Task: estimate the DFT-r2SCAN result for GaTiV3Se8 (space group R3m).
Answer: mean Bader charge (Ga) 1.08 e, mean Bader charge (Ti) 1.67 e, mean Bader charge (V) 1.38 e and mean Bader charge (Se) -0.86 e

Q: What does DFT-r2SCAN give for Ni₂ZnP₂ (nickel zinc phosphide) (space group C2/m)?
A: The unscreened plasma energy of free electrons is 5.04 eV, the least unscreened plasma energy over polarisations is 4.25 eV, the lowest plasmon is 18.85 eV, the sunlight absorbed by an opaque piece is 47 %, the daylight through a 10 nm film is 25 % and the width of hyperbolic range is 0.00 eV.

Task: estimate the r2SCAN+U+rVV10 result for C₆H₁₂MnO₁₄P₂ (space group P-1).
Answer: elastic constant (C44) 12.6 GPa, elastic constant (C55) 28.6 GPa, elastic constant (C66) 17.7 GPa, elastic constant (C14) -1.3 GPa, elastic constant (C15) -11.2 GPa and elastic constant (C16) -0.3 GPa

Q: What does r2SCAN+U+rVV10 give for ordered Cs₁.₅K₀.₅CoCl₄ (space group P-3m1)?
A: The volume is 32.6 Å³/atom.

Q: What does DFT-r2SCAN give for BaZrO₃ (barium zirconium oxide) (space group Imma)?
A: The hydrostatic bulk modulus is 160 GPa.

Task: estimate the r2SCAN+rVV10 shifted to the HSE06 gap result for ordered Ba₀.₅Sr₀.₅AgSb (space group P-3m1).
Answer: refractive index at long wavelengths 3.47, electronic permittivity 12.1, refractive index at 589 nm 4.62, birefringence at long wavelengths 0.527, birefringence at 589 nm 0.659 and onset of direct absorption at 1 per μm 1.09 eV

Task: estimate the DFT-r2SCAN result for MoRu (space group C2/m).
Answer: mean Bader basin volume (Mo) 13.8 Å³ and mean Bader basin volume (Ru) 15.3 Å³

Task: estimate the r2SCAN+U+rVV10 result for KTlFeBr₅ (potassium thallium iron bromide) (space group C2/c).
Answer: mean Bader charge (K) 0.86 e, mean Bader charge (Tl) 0.72 e, mean Bader charge (Fe) 1.42 e and mean Bader charge (Br) -0.60 e

Q: What does DFT-r2SCAN give for Nb2Fe3Ge (space group R-3m)?
A: The largest spin moment within a sphere is 2.48 μB.

Task: estimate the DFT-r2SCAN result for tin-119 Mössbauer spectra of intermetallic Sc₂Zn₃Sn (space group Fmmm).
Answer: isomer shift against CaSnO3 or SnO2 (Sn) 1.69 mm/s, quadrupole splitting (Sn) -0.42 mm/s, field gradient Vzz (Sn) 5.10 ×10²¹ V/m² and field gradient's asymmetry (Sn) 0.00

Task: estimate the r2SCAN+rVV10 result for Ag5Bi2Br12 (space group P-1).
Answer: electrons per atom (filled shells, Ag 4d) 9.9, band centre from the Fermi level (filled shells, Ag 4d) -2.64 eV, electrons per atom (filled shells, Bi 6s) 2.0, band centre from the Fermi level (filled shells, Bi 6s) -10.41 eV, electrons per atom (filled shells, Bi 6p) 2.0 and electrons per atom (filled shells, Br 4p) 5.4

Task: estimate the DFT-r2SCAN result for α-cesium orthomolybdate.
Answer: hole mass (along a) 6.8 m_e and hole mass (along b) 20 m_e